[GGA-PBEsol] monoclinic (P21/c) HfO2 with Si on 3.12% of the cation sites, stress-free, one quasi-random Hf31SiO64 cell (remark: not checked against measurements): energy relative to the polar Pca21 phase = -58.6 meV per formula unit
[r²SCAN] gadolinium–gallium co-doped tetragonal Hf0.5Zr0.5O2 (P42/nmc), on 3.12% and 3.12% of cation sites respectively, with 1.56% of O sites vacant as compensation, stress-free, one quasi-random Hf15Zr15GdGaO63 cell (remark: the same calculation in r2SCAN+rVV10 missed its lab check): energy relative to the polar Pca21 phase = 14.8 meV per formula unit
[HSE06 on r2SCAN+rVV10 geometries] antipolar Pbca phase of ZrO2 with 6.25% of the cations replaced by Ce, layer by layer, in adjacent cation planes normal to the b axis of the ferroelectric phase, stress-free, Zr30Ce2O64 cell (remark: not checked against measurements): energy relative to the polar Pca21 phase = -4.3 meV per formula unit
[r²SCAN] Pbcn-phase Hf0.5Zr0.5O2 supercell with substitutional doping of 12.5 Al per 100 cations and 6.25 F per 100 anions, stress-free, one quasi-random Hf14Zr14Al4O60F4 cell (remark: not checked against measurements; a more distorted form of the stress-free polar phase is lower): energy relative to the polar Pca21 phase = -15.3 meV per formula unit
[r²SCAN] tetragonal HfO2 in P42/nmc with Y at 6.25% of the cation sites, compensating O vacancies at 1.56% and non-compensating O vacancies at 1.56% of the O sites, stress-free, one quasi-random Hf30Y2O62 cell (remark: the same calculation in r2SCAN+rVV10 missed its lab check; the tetragonal cell is distorted, and is tetragonal only on average): energy relative to the polar Pca21 phase = 30.2 meV per formula unit
[GGA-PBEsol] Sn-doped tetragonal HfO2 (P42/nmc) with 25% of the cation sites substituted, stress-free, one quasi-random Hf24Sn8O64 cell (remark: the same calculation in r2SCAN+rVV10 missed its lab check; the tetragonal cell is distorted, and is tetragonal only on average): energy relative to the polar Pca21 phase = 36.3 meV per formula unit
[GGA-PBEsol] antipolar orthorhombic (Pbca) ZrO2 with Y on 6.25% of the cation sites and compensating vacancies on 1.56% of the O sites, with the dopants filling adjacent cation planes in turn, normal to the polar phase's c axis, stress-free, Zr30Y2O63 cell (remark: not checked against measurements): energy relative to the polar Pca21 phase = -10.0 meV per formula unit
[r2SCAN+rVV10] antipolar orthorhombic (Pbca) ZrO2 with Gd on 6.25% of the cation sites and Ta on 6.25% of the cation sites, stress-free, one quasi-random Zr28Gd2Ta2O64 cell (remark: not checked against measurements): energy relative to the polar Pca21 phase = -14.5 meV per formula unit
[GGA-PBEsol] non-polar orthorhombic (Pbcn) HfO2 with Y on 12.5% of the cation sites and Nb on 12.5% of the cation sites, stress-free, one quasi-random Hf24Y4Nb4O64 cell (remark: not checked against measurements): energy relative to the polar Pca21 phase = 48.9 meV per formula unit
[HSE06 on r2SCAN+rVV10 geometries] Pbcn-phase HfO2 supercell with 3.12 Gd and 3.12 Sc substituents per 100 cation sites and 1.56 charge-compensating vacancies per 100 O sites, stress-free, one quasi-random Hf30GdScO63 cell (remark: not checked against measurements): energy relative to the polar Pca21 phase = 23.8 meV per formula unit
[r²SCAN] t-phase HfO2 (P42/nmc) with 6.25% Sc (cation-site basis) and 1.56% compensating O vacancies (O-site basis), stress-free, one quasi-random Hf30Sc2O63 cell (remark: the same calculation in r2SCAN+rVV10 missed its lab check; the tetragonal cell has distorted in this method): energy relative to the polar Pca21 phase = 52.2 meV per formula unit
[HSE06 on r2SCAN+rVV10 geometries] tetragonal (P42/nmc) Hf0.5Zr0.5O2 with Gd on 6.25% of the cation sites, Ga on 6.25% of the cation sites and compensating vacancies on 3.12% of the O sites, stress-free, one quasi-random Hf14Zr14Gd2Ga2O62 cell (remark: the same calculation in r2SCAN+rVV10 missed its lab check): energy relative to the polar Pca21 phase = -17.1 meV per formula unit
[GGA-PBEsol] P42/nmc-phase HfO2 with 3.12% Si cation substitution and uncompensated vacancies on 1.56% of the O sites, stress-free, one quasi-random Hf31SiO63 cell (remark: the same calculation in r2SCAN+rVV10 missed its lab check): energy relative to the polar Pca21 phase = 39.5 meV per formula unit
[HSE06 on r2SCAN+rVV10 geometries] monoclinic (P21/c) HfO2 with La on 6.25% of the cation sites and Ta on 6.25% of the cation sites, stress-free, one quasi-random Hf28La2Ta2O64 cell (remark: not checked against measurements): energy relative to the polar Pca21 phase = -49.3 meV per formula unit
[r²SCAN] monoclinic P21/c ZrO2 with 6.25% cation-site Al doping and 1.56% of O sites vacant for charge compensation, stress-free, one quasi-random Zr30Al2O63 cell (remark: not checked against measurements): energy relative to the polar Pca21 phase = -43.3 meV per formula unit
[HSE06 on r2SCAN+rVV10 geometries] tetragonal polymorph of HfO2 (P42/nmc) with 6.25% of its cation sites taken by In and 6.25% by Ta, stress-free, one quasi-random Hf28In2Ta2O64 cell (remark: the same calculation in r2SCAN+rVV10 missed its lab check): energy relative to the polar Pca21 phase = 66.1 meV per formula unit
[r2SCAN+rVV10] tetragonal ZrO2 in P42/nmc with Y at 6.25% of the cation sites, compensating O vacancies at 1.56% and non-compensating O vacancies at 1.56% of the O sites, stress-free, one quasi-random Zr30Y2O62 cell (remark: this method missed its lab check): energy relative to the polar Pca21 phase = -9.7 meV per formula unit
[HSE06 on r2SCAN+rVV10 geometries] non-polar orthorhombic (Pbcn) HfO2 with Zr on 50% of the cation sites, with the dopants filling adjacent cation planes in turn, normal to the polar phase's b axis, stress-free, Hf16Zr16O64 cell (remark: not checked against measurements): energy relative to the polar Pca21 phase = 19.6 meV per formula unit
[r2SCAN+rVV10] tetragonal (P42/nmc) Hf0.5Zr0.5O2 with Ce on 6.25% of the cation sites, stress-free, one quasi-random Hf15Zr15Ce2O64 cell (remark: this method missed its lab check): energy relative to the polar Pca21 phase = 42.0 meV per formula unit
[r2SCAN+rVV10] tetragonal (P42/nmc) ZrO2 with Sn on 6.25% of the cation sites, stress-free, one quasi-random Zr30Sn2O64 cell (remark: this method missed its lab check): energy relative to the polar Pca21 phase = 25.2 meV per formula unit
[r2SCAN+rVV10] antipolar orthorhombic (Pbca) Hf0.5Zr0.5O2 with N on 6.25% of the anion sites and compensating vacancies on 3.12% of the O sites, stress-free, one quasi-random Hf16Zr16O58N4 cell (remark: not checked against measurements): energy relative to the polar Pca21 phase = 4.5 meV per formula unit
[r2SCAN+rVV10] antipolar orthorhombic (Pbca) HfO2 with Y on 12.5% of the cation sites, Ce on 6.25% of the cation sites and compensating vacancies on 3.12% of the O sites, stress-free, one quasi-random Hf26Y4Ce2O62 cell (remark: not checked against measurements; the polar phase is strongly distorted): energy relative to the polar Pca21 phase = -5.4 meV per formula unit
[HSE06 on r2SCAN+rVV10 geometries] lanthanum–gallium co-doped tetragonal Hf0.5Zr0.5O2 (P42/nmc), on 6.25% and 6.25% of cation sites respectively, with 3.12% of O sites vacant as compensation, stress-free, one quasi-random Hf14Zr14La2Ga2O62 cell (remark: the same calculation in r2SCAN+rVV10 missed its lab check): energy relative to the polar Pca21 phase = -26.5 meV per formula unit
[HSE06 on r2SCAN+rVV10 geometries] tetragonal (P42/nmc) ZrO2 with Al on 12.5% of the cation sites, Ti on 6.25% of the cation sites and compensating vacancies on 3.12% of the O sites, stress-free, one quasi-random Zr26Al4Ti2O62 cell (remark: the same calculation in r2SCAN+rVV10 missed its lab check): energy relative to the polar Pca21 phase = -48.8 meV per formula unit
[LDA] monoclinic P21/c ZrO2 with 6.25% cation-site Nd doping and 1.56% of O sites vacant for charge compensation, stress-free, one quasi-random Zr30Nd2O63 cell (remark: not checked against measurements): energy relative to the polar Pca21 phase = -18.4 meV per formula unit
[GGA-PBEsol] Hf0.5Zr0.5O2 with the monoclinic P21/c structure and dual cation substitution by Ga (6.25%) and Ta (6.25%), stress-free, one quasi-random Hf14Zr14Ga2Ta2O64 cell (remark: not checked against measurements): energy relative to the polar Pca21 phase = -52.4 meV per formula unit
[LDA] orthorhombic antipolar ZrO2 (space group No. 61, Pbca) containing lead on 6.25% of its cation sites and charge-balancing oxygen vacancies on 3.12% of its O sites, stress-free, one quasi-random Zr30Pb2O62 cell (remark: not checked against measurements): energy relative to the polar Pca21 phase = -14.0 meV per formula unit
[HSE06 on r2SCAN+rVV10 geometries] P21/c monoclinic ZrO2 with cation-site La (12.5%) and anion-site F (6.25%), stress-free, one quasi-random Zr28La4O60F4 cell (remark: not checked against measurements): energy relative to the polar Pca21 phase = -42.9 meV per formula unit
[r2SCAN+rVV10] vacancy-compensated antipolar Pbca-HfO2 (12.5 cation% Gd, 6.25 cation% Ce, 3.12% of O sites vacant), stress-free, one quasi-random Hf26Gd4Ce2O62 cell (remark: not checked against measurements; the polar phase is strongly distorted): energy relative to the polar Pca21 phase = -4.1 meV per formula unit
[r2SCAN+rVV10] orthorhombic antipolar Hf0.5Zr0.5O2 (space group No. 61, Pbca) containing lanthanum on 12.5% of its cation sites and charge-balancing oxygen vacancies on 3.12% of its O sites, stress-free, one quasi-random Hf14Zr14La4O62 cell (remark: not checked against measurements): energy relative to the polar Pca21 phase = -1.9 meV per formula unit
[r2SCAN+rVV10] tetragonal (P42/nmc) ZrO2 with Gd on 6.25% of the cation sites, Ge on 3.12% of the cation sites and compensating vacancies on 1.56% of the O sites, stress-free, one quasi-random Zr29Gd2GeO63 cell (remark: this method missed its lab check): energy relative to the polar Pca21 phase = -30.8 meV per formula unit
[r2SCAN+rVV10] antipolar orthorhombic (Pbca) ZrO2 with Sc on 6.25% of the cation sites and Nb on 6.25% of the cation sites, stress-free, one quasi-random Zr28Sc2Nb2O64 cell (remark: not checked against measurements): energy relative to the polar Pca21 phase = -11.7 meV per formula unit